When an O atom (bonded to 1 In, 1 Ga and 1 Zn; 3.85 Å from the defect) at interstitial H (charge -1; as H on metal; nearest metals In at 1.8 Å, In at 2.2 Å, Zn at 2.8 Å, In at 3.2 Å and Ga at 3.4 Å) in amorphous In-Ga-Zn oxide (In:Ga:Zn = 3:2:1) is calculated with r²SCAN (remark: not checked against measurements; a learned potential made the glass; usually not the lowest form at this charge; without the cell's charged background, about 0.2 eV higher per unit of positive charge; with the core hole its sign may differ), the initial-state O 1s core-level binding energy shift relative to the O average in the defect-free film is -0.19 eV and the ΔE_B(O 1s, initial state) with respect to the same site in the defect-free cell is -0.19 eV.

We ran r²SCAN on an O atom (bonded to 1 Ga and 2 Zn; 2.30 Å from the defect) at interstitial H (charge -1; as H on metal; nearest metals Zn at 1.6 Å, Zn at 1.7 Å, Zn at 3.1 Å, Zn at 3.5 Å and Ga at 3.5 Å) in amorphous gallium zinc oxide with an atomic Ga:Zn ratio of 1:5 (remark: not checked against measurements; a learned potential made the glass; usually not the lowest form at this charge; includes a lasting rearrangement of the glass; without the cell's charged background, about 0.2 eV higher per unit of positive charge; with the core hole its sign may differ) and found that its initial-state O 1s core-level binding energy shift relative to the O average in the defect-free film is -0.48 eV and its ΔE_B(O 1s, initial state) with respect to the same site in the defect-free cell is -0.23 eV.

We ran r²SCAN on an O atom (bonded to 3 Ga; 3.94 Å from the defect) at an O vacancy (charge +2; the missing O was bonded to 3 Ga; nearest metals Ga at 2.0 Å, Ga at 2.1 Å, Ga at 2.7 Å, Ga at 2.7 Å and Zn at 3.2 Å) in amorphous gallium zinc oxide with an atomic Ga:Zn ratio of 5:1 (remark: not checked against measurements; a learned potential made the glass; without the cell's charged background, about 0.2 eV higher per unit of positive charge; with the core hole its sign may differ) and found that its initial-state O 1s core-level binding energy shift relative to the O average in the defect-free film is 1.19 eV and its ΔE_B(O 1s, initial state) with respect to the same site in the defect-free cell is 0.45 eV.

When an O atom (bonded to 2 Ga and 1 Zn; 3.96 Å from the defect) (the lower in shift of 2 such) at interstitial H (charge -1; as a hydroxyl; nearest metals Ga at 2.5 Å, Zn at 2.5 Å, In at 3.0 Å, In at 3.0 Å and Ga at 3.0 Å) in amorphous InGaZnO_x (In/Ga/Zn molar ratio 1/3/6) is calculated with r²SCAN (remark: not checked against measurements; a learned potential made the glass; it may ionize in a larger cell; metals trap two of the electrons, and in HSE06 such forms are almost never as stable as charge +1; without the cell's charged background, about 0.2 eV higher per unit of positive charge; with the core hole its sign may differ), the initial-state O 1s core-level binding energy shift relative to the O average in the defect-free film is -0.09 eV and the ΔE_B(O 1s, initial state) with respect to the same site in the defect-free cell is -0.47 eV.

We ran r²SCAN on an O atom (bonded to 2 In and 3 Zn; 2.96 Å from the defect) at interstitial H (charge -1; as H on metal; nearest metals Zn at 1.6 Å, Zn at 1.7 Å, In at 2.8 Å, Zn at 2.8 Å and Zn at 3.3 Å) in amorphous indium zinc oxide with an atomic In:Zn ratio of 1:2 (remark: not checked against measurements; a learned potential made the glass; usually not the lowest form at this charge; without the cell's charged background, about 0.2 eV higher per unit of positive charge; with the core hole its sign may differ) and found that its initial-state O 1s core-level binding energy shift relative to the O average in the defect-free film is 0.12 eV and its ΔE_B(O 1s, initial state) with respect to the same site in the defect-free cell is -0.24 eV.

We ran r²SCAN on an O atom (neighbours Ga at 1.86 Å (which has 4 O), In at 2.05 Å (5 O), Ga at 2.23 Å (5 O)) in amorphous InGaZnO_x (In/Ga/Zn molar ratio 2/3/1) (defect-free, quenched sample 6) (remark: not checked against measurements; a learned potential made the glass) and found that its initial-state O 1s core-level binding energy shift relative to the O average in the defect-free film is 0.27 eV.

When an O atom (bonded to 3 Ga; 3.57 Å from the defect) at an O vacancy (charge +2; the missing O was bonded to 3 Ga; nearest metals Ga at 1.9 Å, Ga at 2.2 Å, Ga at 2.9 Å, Ga at 3.0 Å and Ga at 3.2 Å) in Ga2O3 with an amorphous structure is calculated with r²SCAN (remark: not checked against measurements; a learned potential made the glass; includes a lasting rearrangement of the glass; without the cell's charged background, about 0.2 eV higher per unit of positive charge; with the core hole its sign may differ), the initial-state O 1s core-level binding energy shift relative to the O average in the defect-free film is -0.26 eV and the ΔE_B(O 1s, initial state) with respect to the same site in the defect-free cell is -0.02 eV.

We ran r²SCAN on an O atom (bonded to 3 Ga; 3.58 Å from the defect) at interstitial H (charge +1; as a hydroxyl; nearest metals Ga at 2.4 Å, Ga at 2.6 Å, Ga at 2.7 Å, In at 2.8 Å and In at 2.9 Å) in amorphous In-Ga oxide (In:Ga = 1:5) (remark: not checked against measurements; a learned potential made the glass; without the cell's charged background, about 0.2 eV higher per unit of positive charge; with the core hole its sign may differ) and found that its initial-state O 1s core-level binding energy shift relative to the O average in the defect-free film is 0.21 eV and its ΔE_B(O 1s, initial state) with respect to the same site in the defect-free cell is -0.03 eV.

We ran r²SCAN on an O atom (bonded to 1 In and 2 Ga; 1.68 Å from the defect) at interstitial H (charge +1; as a hydroxyl; nearest metals Ga at 2.5 Å, Ga at 2.6 Å, Ga at 2.8 Å, Ga at 2.9 Å and In at 3.1 Å) in amorphous indium gallium oxide with an atomic In:Ga ratio of 1:2 (remark: not checked against measurements; a learned potential made the glass; includes a lasting rearrangement of the glass; without the cell's charged background, about 0.2 eV higher per unit of positive charge; with the core hole its sign may differ) and found that its initial-state O 1s core-level binding energy shift relative to the O average in the defect-free film is 0.21 eV and its ΔE_B(O 1s, initial state) with respect to the same site in the defect-free cell is 0.50 eV.

We ran r²SCAN on an O atom (bonded to 4 Zn; 3.32 Å from the defect) at an O vacancy (charge 0; the missing O was bonded to 2 In and 2 Zn; nearest metals In at 1.7 Å, Zn at 1.9 Å, Zn at 2.1 Å, In at 2.9 Å and Zn at 3.2 Å) in amorphous In-Zn oxide (In:Zn = 1:5) (remark: not checked against measurements; a learned potential made the glass; it may ionize in a larger cell; with the core hole its sign may differ) and found that its initial-state O 1s core-level binding energy shift relative to the O average in the defect-free film is 0.14 eV and its ΔE_B(O 1s, initial state) with respect to the same site in the defect-free cell is 0.15 eV.

When an O atom (bonded to 1 Ga and 2 Zn; 3.50 Å from the defect) at an O vacancy (charge 0; the missing O was bonded to 2 Ga and 1 Zn; nearest metals Ga at 1.5 Å, Ga at 1.6 Å, Zn at 1.9 Å, Ga at 3.5 Å and Zn at 3.5 Å) in amorphous In-Ga-Zn oxide (In:Ga:Zn = 1:3:2) is calculated with r²SCAN (remark: not checked against measurements; a learned potential made the glass; with the core hole its sign may differ), the initial-state O 1s core-level binding energy shift relative to the O average in the defect-free film is -0.39 eV and the ΔE_B(O 1s, initial state) with respect to the same site in the defect-free cell is -0.01 eV.

We ran r²SCAN on an O atom (bonded to 3 In; 3.54 Å from the defect) at an O vacancy holding one H (charge +1; as H on metal; the missing O was bonded to 2 In and 2 Zn; nearest metals Zn at 1.9 Å, In at 2.2 Å, In at 2.3 Å, Zn at 2.7 Å and In at 3.8 Å) in amorphous indium zinc oxide with an atomic In:Zn ratio of 5:1 (remark: not checked against measurements; a learned potential made the glass; without the cell's charged background, about 0.2 eV higher per unit of positive charge; with the core hole its sign may differ) and found that its initial-state O 1s core-level binding energy shift relative to the O average in the defect-free film is -0.44 eV and its ΔE_B(O 1s, initial state) with respect to the same site in the defect-free cell is 0.07 eV.

When an O atom (bonded to 4 In; 2.79 Å from the defect) at an O vacancy with one H 2.3 Å away (charge -1; as H on metal; the missing O was bonded to 3 In; the metals nearest to the vacant site are In at 1.3 Å, In at 2.0 Å, In at 2.5 Å, In at 3.7 Å and In at 3.8 Å) in amorphous In-Ga oxide (In:Ga = 3:1) is calculated with r²SCAN (remark: not checked against measurements; a learned potential made the glass; the structure isn't a minimum in HSE06; it may ionize in a larger cell; metals trap two of the electrons, and in HSE06 such forms are almost never as stable as charge +1; without the cell's charged background, about 0.2 eV higher per unit of positive charge; with the core hole its sign may differ), the initial-state O 1s core-level binding energy shift relative to the O average in the defect-free film is 0.61 eV and the ΔE_B(O 1s, initial state) with respect to the same site in the defect-free cell is 0.39 eV.

We ran r²SCAN on an O atom (bonded to 1 In and 3 Zn; to 1 In and 2 Zn without the defect; 3.05 Å from the defect) at interstitial H (charge -1; as H on metal; nearest metals Zn at 1.5 Å, Zn at 1.8 Å, Zn at 1.9 Å, Zn at 2.9 Å and Zn at 3.4 Å) in amorphous InGaZnO_x (In/Ga/Zn molar ratio 2/1/3) (remark: not checked against measurements; a learned potential made the glass; usually not the lowest form at this charge; includes a lasting rearrangement of the glass; without the cell's charged background, about 0.2 eV higher per unit of positive charge; with the core hole its sign may differ) and found that its initial-state O 1s core-level binding energy shift relative to the O average in the defect-free film is 0.21 eV and its ΔE_B(O 1s, initial state) with respect to the same site in the defect-free cell is 0.41 eV.

When an O atom (bonded to 1 Ga and 2 Zn; 2.77 Å from the defect) at an O vacancy with one H 4.0 Å away (charge -1; as H on metal; the missing O was bonded to 1 Ga and 2 Zn; the metals nearest to the vacant site are Zn at 1.4 Å, Zn at 1.7 Å, Ga at 2.1 Å, Ga at 3.1 Å and Zn at 3.2 Å) in amorphous gallium zinc oxide with an atomic Ga:Zn ratio of 1:2 is calculated with r²SCAN (remark: not checked against measurements; a learned potential made the glass; metals trap two of the electrons, and in HSE06 such forms are almost never as stable as charge +1; without the cell's charged background, about 0.2 eV higher per unit of positive charge; with the core hole its sign may differ), the initial-state O 1s core-level binding energy shift relative to the O average in the defect-free film is -0.39 eV and the ΔE_B(O 1s, initial state) with respect to the same site in the defect-free cell is 0.13 eV.

When an O atom (bonded to 2 In and 1 Ga; 2.71 Å from the defect) at an O vacancy with one H 2.5 Å away (charge -1; as H on metal; the missing O was bonded to 3 In and 1 Ga; the metals nearest to the vacant site are Ga at 1.6 Å, In at 2.1 Å, In at 2.2 Å, In at 2.4 Å and In at 3.6 Å) in amorphous In-Ga-Zn oxide (In:Ga:Zn = 10:1:1) is calculated with r²SCAN (remark: not checked against measurements; a learned potential made the glass; the structure isn't a minimum in HSE06; metals trap two of the electrons, and in HSE06 such forms are almost never as stable as charge +1; without the cell's charged background, about 0.2 eV higher per unit of positive charge; with the core hole its sign may differ), the initial-state O 1s core-level binding energy shift relative to the O average in the defect-free film is 0.09 eV and the ΔE_B(O 1s, initial state) with respect to the same site in the defect-free cell is -0.06 eV.

We ran r²SCAN on an O atom (bonded to 2 In and 2 Ga; 3.22 Å from the defect) at interstitial H (charge -1; as a hydroxyl; nearest metals Ga at 2.4 Å, In at 2.7 Å, In at 2.8 Å, Ga at 3.0 Å and Ga at 3.1 Å) in amorphous In-Ga oxide (In:Ga = 1:1) (remark: not checked against measurements; a learned potential made the glass; it may ionize in a larger cell; metals trap two of the electrons, and in HSE06 such forms are almost never as stable as charge +1; without the cell's charged background, about 0.2 eV higher per unit of positive charge; with the core hole its sign may differ) and found that its initial-state O 1s core-level binding energy shift relative to the O average in the defect-free film is 0.17 eV and its ΔE_B(O 1s, initial state) with respect to the same site in the defect-free cell is 0.06 eV.

We ran r²SCAN on an O atom (bonded to 3 In and 1 Zn; 3.53 Å from the defect) at interstitial H (charge +1; as a hydroxyl; nearest metals In at 2.5 Å, Ga at 2.6 Å, Zn at 2.6 Å, In at 2.6 Å and In at 2.7 Å) in amorphous In-Ga-Zn oxide (In:Ga:Zn = 3:1:1) (remark: not checked against measurements; a learned potential made the glass; without the cell's charged background, about 0.2 eV higher per unit of positive charge; with the core hole its sign may differ) and found that its initial-state O 1s core-level binding energy shift relative to the O average in the defect-free film is 0.14 eV and its ΔE_B(O 1s, initial state) with respect to the same site in the defect-free cell is 0.02 eV.

We ran r²SCAN on an O atom (bonded to 1 In, 1 Ga and 1 Zn; to 2 In, 1 Ga and 1 Zn without the defect; 2.52 Å from the defect) at an O vacancy with one H 2.9 Å away (charge -1; as H on metal; the missing O was bonded to 2 In, 1 Ga and 1 Zn; the metals nearest to the vacant site are Ga at 1.6 Å, In at 1.9 Å, Zn at 2.3 Å, In at 2.3 Å and Zn at 3.0 Å) in amorphous InGaZnO_x (In/Ga/Zn molar ratio 2/1/1) (remark: not checked against measurements; a learned potential made the glass; it may ionize in a larger cell; metals trap two of the electrons, and in HSE06 such forms are almost never as stable as charge +1; without the cell's charged background, about 0.2 eV higher per unit of positive charge; with the core hole its sign may differ) and found that its initial-state O 1s core-level binding energy shift relative to the O average in the defect-free film is -0.27 eV and its ΔE_B(O 1s, initial state) with respect to the same site in the defect-free cell is -0.41 eV.

When an O atom (bonded to 2 In and 1 Ga; 2.60 Å from the defect) at an O vacancy with one H 2.5 Å away (charge -1; as H on metal; the missing O was bonded to 1 In and 2 Zn; the metals nearest to the vacant site are Zn at 1.2 Å, In at 1.9 Å, Zn at 2.8 Å, Ga at 3.1 Å and Ga at 3.4 Å) in amorphous InGaZnO4 with a low mass density of 5.24 g cm⁻³ is calculated with r²SCAN (remark: not checked against measurements; a learned potential made the glass; metals trap two of the electrons, and in HSE06 such forms are almost never as stable as charge +1; without the cell's charged background, about 0.2 eV higher per unit of positive charge; with the core hole its sign may differ), the initial-state O 1s core-level binding energy shift relative to the O average in the defect-free film is -0.28 eV and the ΔE_B(O 1s, initial state) with respect to the same site in the defect-free cell is -0.15 eV.

When an O atom (bonded to 2 Ga and 1 Zn; 3.81 Å from the defect) at interstitial H (charge +1; as a hydroxyl; nearest metals Ga at 2.3 Å, Zn at 2.4 Å, Ga at 2.5 Å, Ga at 2.5 Å and Zn at 2.6 Å) in amorphous gallium zinc oxide with an atomic Ga:Zn ratio of 2:1 is calculated with r²SCAN (remark: not checked against measurements; a learned potential made the glass; without the cell's charged background, about 0.2 eV higher per unit of positive charge; with the core hole its sign may differ), the initial-state O 1s core-level binding energy shift relative to the O average in the defect-free film is -0.05 eV and the ΔE_B(O 1s, initial state) with respect to the same site in the defect-free cell is 0.09 eV.

When an O atom (bonded to 2 In, 1 Ga and 1 Zn; 3.65 Å from the defect) at an O vacancy (charge +2; the missing O was bonded to 2 In and 1 Ga; nearest metals In at 2.5 Å, Ga at 2.6 Å, In at 2.6 Å, In at 3.2 Å and In at 3.5 Å) in amorphous InGaZnO_x (In/Ga/Zn molar ratio 4/1/1) is calculated with r²SCAN (remark: not checked against measurements; a learned potential made the glass; without the cell's charged background, about 0.2 eV higher per unit of positive charge; with the core hole its sign may differ), the initial-state O 1s core-level binding energy shift relative to the O average in the defect-free film is 0.27 eV and the ΔE_B(O 1s, initial state) with respect to the same site in the defect-free cell is 0.10 eV.

We ran r²SCAN on an O atom (bonded to 2 Ga and 1 Zn; 3.19 Å from the defect) at an O vacancy holding one H (charge -1; as H on metal; the missing O was bonded to 2 Ga and 1 Zn; nearest metals Ga at 1.9 Å, Zn at 2.1 Å, Ga at 2.6 Å, Zn at 3.0 Å and Zn at 3.1 Å) in amorphous gallium zinc oxide with an atomic Ga:Zn ratio of 1:1 (remark: not checked against measurements; a learned potential made the glass; metals trap two of the electrons; without the cell's charged background, about 0.2 eV higher per unit of positive charge; with the core hole its sign may differ) and found that its initial-state O 1s core-level binding energy shift relative to the O average in the defect-free film is -0.33 eV and its ΔE_B(O 1s, initial state) with respect to the same site in the defect-free cell is -0.26 eV.

We ran r²SCAN on an O atom (bonded to 2 In and 1 Ga; 2.77 Å from the defect) at an O vacancy with one H 4.4 Å away (charge -1; as H on metal; the missing O was bonded to 3 In; the metals nearest to the vacant site are In at 1.5 Å, In at 2.2 Å, Ga at 2.5 Å, In at 2.7 Å and In at 3.5 Å) in amorphous InGaZnO_x (In/Ga/Zn molar ratio 3/1/2) (remark: not checked against measurements; a learned potential made the glass; it may ionize in a larger cell; metals trap two of the electrons, and in HSE06 such forms are almost never as stable as charge +1; includes a lasting rearrangement of the glass; without the cell's charged background, about 0.2 eV higher per unit of positive charge; with the core hole its sign may differ) and found that its initial-state O 1s core-level binding energy shift relative to the O average in the defect-free film is 0.03 eV and its ΔE_B(O 1s, initial state) with respect to the same site in the defect-free cell is 0.09 eV.